Formula  Symmetry  Theory  Average bond length from Nb to its 6 closest atoms [Å]
HfZrNb2S8  P2/m  PBE+D3(BJ)  2.480